First-principles data

formula  case  method  remark  result
amorphous InGaZnO4 of low density (5.53 g/cm³)  O atom (bonded to 2 In and 2 Zn; 2.71 Å from the defect) at interstitial H (charge -1; as H on metal; nearest metals Ga at 1.6 Å, In at 2.5 Å, In at 2.5 Å, Zn at 2.6 Å and Ga at 2.6 Å)  DFT (r2SCAN)  such values missed their lab check; a learned potential made the glass; usually not the lowest form at this charge  quadrupole coupling C_Q of ¹⁷O -1.64 MHz; field-gradient asymmetry η 0.38
SiO2(101) (α-cristobalite, 4.9 Si–CH3 nm⁻²)  Sn atom (in C4H12N2Sn, which has no bond to the surface; bonded to 2 N) of reacted Sn(NMe2)4 (split into C7H21N3Sn (with CH3 from the slab, with no bond to the surface) and C2H6N (on Si)), coverage 0.61 per nm²  HSE06 ΔSCF on r2SCAN+rVV10 geometries  not checked against measurements; other products may be lower  core-level Sn 3d5/2 binding-energy shift (relative to Sn bonded to 4 N in gaseous Sn(NMe2)4) -1.32 eV